First-principles data

[DFT-r2SCAN] α-Al2O3 in R-3c, Ge on Al's site, charge +1: Ge off-centering distance d_off = 0.01 Å